DFT results

Si-for-Ta substitution in amorphous Ni<sub>50</sub>Ta<sub>50</sub>, arithmetic mean over sites by RPBE on r²SCAN geometries (remark: not checked against measurements; a learned potential made the glass; only 2 sites gave a value; sites were chosen for an easy hop of the host's atom) -> activation barrier for a jump into an adjacent vacant Ta site 0.54 eV
B-for-Ta substitution in amorphous TaB<sub>2</sub>, arithmetic mean over sites by DFT (r2SCAN) (remark: not checked against measurements; a learned potential made the glass; sites were chosen for an easy hop of the host's atom) -> activation barrier for a jump into an adjacent vacant Ta site 0.95 eV
P-for-Ta substitution in amorphous Ir<sub>45</sub>Ta<sub>55</sub>, arithmetic mean over sites by DFT (r2SCAN) (remark: not checked against measurements; a learned potential made the glass; some hops end in hardly any well; only 2 sites gave a value; sites were chosen for an easy hop of the host's atom) -> activation barrier for a jump into an adjacent vacant Ta site 0.67 eV
Sb-for-Ta substitution in amorphous Ta<sub>50</sub>Si<sub>20</sub>N<sub>30</sub>, arithmetic mean over sites by PBEsol on r²SCAN geometries (remark: not checked against measurements; a learned potential made the glass; sites were chosen for an easy hop of the host's atom) -> activation barrier for a jump into an adjacent vacant Ta site 0.35 eV